Computed values

Q: What does HSE06 ΔSCF on r2SCAN+rVV10 geometries give for a surface O atom (bonded to Si, and to Si of the adsorbate; 0.8 Å below the adsorbate-free surface's top heavy atom) beside reacted SiCl4 (split into Cl3Si (on O) and Cl (on Si)) on dried a-SiO₂ with strained, exposed Si atoms and 1.4 free OH groups per nm² (adsorbed at an areal density of 0.69/nm²) (remark: its lab check passed, but had no case like this; one small patch, and a learned potential made the glass; the surface is metastable, as it has a lower form; other products may be lower)?
A: The core-level O 1s binding energy (from the vacuum level of the adsorbate-free surface, calibrated to one measured line) is 538.30 eV and the core-level O 1s binding-energy shift (relative to the substrate's own line) is 0.14 eV.